| Formula | Space group | Method | Average interband ε₂ between 800 and 2500 nm |
|---|---|---|---|
| Y2ScSi2 | P4/mbm | r2SCAN meta-GGA | 20 |